DFT results

Sn2Si2Ge3C [Cmm2] by r²SCAN -> mean distance from Ge to its nearest neighbour 2.413 Å